Computed values

We ran DFT-PBEsol on Ga2Al2BAs5 (R3m) (+1.5% biaxial strain in the (10-10) plane) and found that its elastic strain energy is 4.594 meV atom⁻¹ and its mean in-plane stress σ∥ (positive = tensile) is 2.300 GPa. When barium strontium nickel silicide (BaSr3Ni4Si4) (I4mm, No. 107) ((100) in-plane biaxial strain of +1.5%) is calculated with DFT-r2SCAN, the atomic volume is 25.0 Å3/atom.